Computed values

Nb6PtIn (Pm-3) by r2SCAN → shear modulus G 72.1 GPa, Young's modulus of elasticity 192 GPa, Poisson's coefficient ν 0.33, ρ 10 g/cm^3, bulk modulus −V(∂P/∂V) 187 GPa, universal anisotropy index A^U 0.34
Fe5Pt (P4/mmm) by r2SCAN → real part of the dielectric function at 633 nm -5.6, imaginary part of the dielectric function at 633 nm 23
HfZr5Zn6 (Cmmm) by r2SCAN → interband ε_2 at 3 eV 16, interband ε_2 at 5 eV 6.3
FrRbSb3 (Fmmm) by HSE06 → theoretical band gap 0.34 eV
La8SnBi5 (I-4) by r2SCAN+rVV10 → first-neighbor distance r(La–Sn) 3.22 Å, first-neighbor distance r(La–Bi) 3.27 Å
SrPd3B (I4mm) by r2SCAN → formation energy per atom -0.48 eV/atom
Rb2TmTe3O12 (R-3m) by HSE06 (remark: 4f levels left out) → theoretical band gap 0.00 eV
MnFePt14 (Amm2) by r2SCAN → formation energy per atom -0.15 eV/atom
MgCoP2O7 (C2) by r2SCAN+U → formation energy per atom -2.50 eV/atom
Y3Hf3Rh9Si2 (P-62m) by r2SCAN (remark: metallic, and in good metals electrons carry most of the heat) → ratio of bulk modulus to shear modulus 2.26, longitudinal speed of sound 5.17 km s⁻¹, v_t 2.73 km s⁻¹, Debye-averaged speed of sound 3.05 km s⁻¹, θ_Debye 352 K, lower limit of lattice thermal conductivity 0.89 W/m·K
CsBaF3 (C2/c) by r2SCAN shifted to the HSE06 gap → threshold energy for direct absorption of 1 per micrometer 8.04 eV, theoretical optical absorption onset relative to E_g 0.46 eV, threshold energy for direct absorption of 10 per micrometer 9.07 eV, direct absorption coefficient at 589 nm 0.00 per μm, η_max of an ideal 0.5 μm thick solar cell (direct transitions only) 0.0 %
Na3Li2AlSi2O8 (Cmce) by r2SCAN → a-axis hole effective mass 8.2 m_0, hole eff. mass (c direction) 14 m_0, m*_h,b 39 m_0